Simulation summary

SiClI$_{3}$ adsorbed on the Si-terminated NbSi$_{2}$(10$\bar{1}$2) surface
functional: optB88-vdW//rev-vdW-DF2
remark: the same calculation in rev-vdW-DF2 missed its lab check
adsorption energy ΔE$_{ads}$ (exothermic negative): -0.90 eV
reaction energy of formation from gaseous HCl, SiH$_{4}$, HI and H$_{2}$: -3.73 eV

TiCl4 adsorbed on GaN(0001), with NH2 on three in four of the top Ga atoms and NH3 on the rest, coverage 0.95 per nm², intact
functional: rev-vdW-DF2//r²SCAN+rVV10
remark: not checked against measurements; the slab has an unscreened polarization field
adsorbate binding energy E$_{b}$ (more negative = stronger binding): -0.37 eV

HexSH adsorbed on diamond(100)-(2×1), with one H on each dimer atom, coverage 0.99 per nm², intact
functional: r²SCAN+rVV10
remark: not checked against measurements
adsorbate binding energy E$_{b}$ (more negative = stronger binding): -0.61 eV

SiMe3(NMe2) adsorbed on Si0.5Ge0.5(100), with OH on each dimer's Si and H on its Ge, on alternate sides of the row, coverage 0.82 per nm², intact
functional: r²SCAN+rVV10
remark: not checked against measurements; one random arrangement of the alloy
adsorbate binding energy E$_{b}$ (more negative = stronger binding): -0.86 eV